First-principles data

| Compound | Symmetry | System | Functional | Remark | Result |
|---|---|---|---|---|---|
| trigonal Cd<sub>2</sub>MgSeTe<sub>2</sub> | P3m1 | - | GLLB-SC | - | hole effective mass (harmonic mean over directions) 0.290 m_e |
| rhombohedral ordered Ge<sub>0.75</sub>Si<sub>0.25</sub>O<sub>2</sub> | R-3 | -1.6% uniaxial strain along [1-100] | PBE+D3 | - | hole effective mass (harmonic mean over directions) 0.828 m_e |
| ZnSnN2 | P21/c | - | LDA | doubtful: the gap is so narrow that the bands may be inverted | hole effective mass (harmonic mean over directions) 0.112 m_e |
| YLuAlN3 | Imm2 | at 4 GPa | PBE | - | hole effective mass (harmonic mean over directions) 0.393 m_e |
| trigonal Al<sub>3</sub>Ga<sub>2</sub>BN<sub>6</sub> | P3m1 | - | PBEsol | - | hole effective mass (harmonic mean over directions) 0.651 m_e |
| ordered ZrS<sub>1.5</sub>Se<sub>0.5</sub> | - | 2D sheet, on the lattice of Sn2S3Se | r2SCAN | - | hole effective mass (harmonic mean over directions) 0.251 m_e |
| monoclinic AlGa<sub>3</sub>In<sub>2</sub>N<sub>6</sub> | Cm | +0.75% biaxial strain in the (100) plane | BLYP | doubtful | hole effective mass (harmonic mean over directions) 0.376 m_e |
| rhombohedral GaInSc<sub>2</sub>O<sub>6</sub> | R3 | -0.75% biaxial strain in the (10-10) plane | PBE | doubtful | hole effective mass (harmonic mean over directions) 2.122 m_e |
| trigonal BAl<sub>5</sub>N<sub>5</sub>P | P3m1 | +0.8% uniaxial strain along [0001] | LDA | - | hole effective mass (harmonic mean over directions) 0.397 m_e; strain energy per atom 0.650 meV per atom; uniaxial stress σ (positive in tension) 2.827 GPa |
| monoclinic Sn<sub>2</sub>CdGeO<sub>4</sub> | Cm | - | GLLB-SC | - | hole effective mass (harmonic mean over directions) 1.558 m_e |
| monoclinic ordered Sn<sub>0.1</sub>Si<sub>0.4</sub>Ge<sub>0.5</sub> | Cm | +0.8% uniaxial strain along [001] | PBE+rVV10L | doubtful: the gap is so narrow that the bands may be inverted | hole effective mass (harmonic mean over directions) 0.114 m_e |
| trigonal ordered Sc<sub>0.5</sub>Ga<sub>0.5</sub>N | P3m1 | - | LDA | - | hole effective mass (harmonic mean over directions) 0.701 m_e |
| Zn4GeSi3N8 | P-4 | - | r2SCAN | - | hole effective mass (harmonic mean over directions) 1.315 m_e |
| cubic Ag<sub>3</sub>NaI<sub>4</sub> | P-43m | +1.5% biaxial strain in the (001) plane, other dimensions held | GFN1-xTB (tight binding) | - | hole effective mass (harmonic mean over directions) 0.773 m_e; strain energy per atom 3.549 meV per atom; average of the two in-plane principal stresses (tension taken as positive) 0.982 GPa |
| monoclinic CdZnSi<sub>2</sub>O<sub>6</sub> | Cm | -0.75% biaxial strain in the (010) plane | PBEsol | doubtful | hole effective mass (harmonic mean over directions) 0.870 m_e |
| Pb3HfSn2O9 | Cmmm | - | SCAN | doubtful | hole effective mass (harmonic mean over directions) 1.599 m_e |